DFT results

Within DFT (LDA), anatase TiO2:Ta,N (1 Ta replacing Ti, 1 N replacing O, 8-formula-unit cell) (space group Cm, lowest-energy configuration sampled, fully relaxed at zero pressure) (remark: not checked against measurements) is found to have a theoretical band gap of 1.46 eV. wurtzite AlN with Mg on 25% of the cation sites and Ta on 12.5% of the cation sites ((0001) film at -2% biaxial strain, one quasi-random Al30Mg12Ta6N48 cell) was studied in DFT (LDA) (remark: the same calculation in HSE06 missed its lab check), where its theoretical band gap (counting any defect levels) equals 1.50 eV. Within HSE06 on r²SCAN+rVV10 geometries, Y,Ta-codoped polar orthorhombic HfO2 (Pca2₁) with 6.25% Y and 6.25% Ta on the cation sites ((001) thin film under 0% biaxial strain, one quasirandom Hf28Y2Ta2O64 supercell) (remark: not checked against measurements) is found to have a theoretical band gap (counting any defect levels) of 5.39 eV. polar orthorhombic (Pca2_1) HfO2, Al on 6.25% of cation sites, Sc on 6.25% of cation sites, compensating O vacancies on 3.12% of O sites (unstressed, one Hf28Al2Sc2O62 SQS, +P to −P along the lowest unconstrained path located, 32 f.u. switched) was studied in HSE06 on r²SCAN+rVV10 geometries, where its theoretical band gap (at the transition state) equals 5.74 eV. anatase TiO2 co-doped with 2 In and 1 Mo on Ti sites per 8 formula units (most stable configuration found, fully relaxed cell, P1 symmetry) was studied in DD-PBE0 on r²SCAN+rVV10 geometries (remark: not checked against measurements), where its theoretical band gap equals 3.79 eV. Within HSE06 on r²SCAN+rVV10 geometries, wurtzite GaN with Zn on 4.17% of the cation sites and Ta on 2.08% of the cation sites (stress-free, one quasi-random Ga45Zn2TaN48 cell, uniform polarization reversal through the layered hexagonal structure) is found to have a theoretical band gap (at the transition state) of 2.66 eV. a 5-layer stack of WSe2 in AbA CaC AbA CaC AcA stacking (sites labeled bottom to top, uppercase for anions and lowercase for cations) was studied in optB86b-vdW (remark: not checked against measurements), where its theoretical band gap equals 1.08 eV. layered hexagonal Al0.75Sc0.25N alloyed with B (4.17% of the cation sublattice), flat layers imposed (fully relaxed, single Al34Sc12B2N48 SQS) was studied in r²SCAN+rVV10 (remark: the same calculation in HSE06 missed its lab check), where its theoretical band gap (counting any defect levels) equals 1.97 eV. rock-salt AlN co-doped with 8.33 at.% Zn and 8.33 at.% Si (cation basis) (fully relaxed, single Al40Zn4Si4N48 SQS) was studied in HSE06 on r²SCAN+rVV10 geometries (remark: this method missed its lab check), where its theoretical band gap (counting any defect levels) equals 4.88 eV. Within HSE06 on r²SCAN+rVV10 geometries, the nonpolar orthorhombic Pbcn polymorph of Hf0.5Zr0.5O2 at an Ti cation fraction of 6.25% (epitaxially strained to the (001) plane of the polar phase at -3% biaxial strain, in its own lowest-energy orientation, single Hf15Zr15Ti2O64 SQS) (remark: not checked against measurements) is found to have a theoretical band gap (counting any defect levels) of 5.32 eV. P42/nmc Hf0.5Zr0.5O2 containing 12.5 cation% Y, 6.25 cation% Ce and compensating vacancies on 3.12% of O sites (fully relaxed, single Hf13Zr13Y4Ce2O62 SQS) was studied in HSE06 on r²SCAN+rVV10 geometries (remark: not checked against measurements; the tetragonal cell is distorted, and is tetragonal only on average; nearer to cubic than to tetragonal), where its theoretical band gap (counting any defect levels) equals 3.74 eV. Within r²SCAN+rVV10, t-phase Hf0.5Zr0.5O2 (P42/nmc) doped with 3.12% Y (cation-site basis) and 1.56% H (anion-site basis) (fully relaxed, single Zr16Hf15YO63H SQS) (remark: not checked against measurements) is found to have a theoretical band gap (counting any defect levels) of 4.69 eV.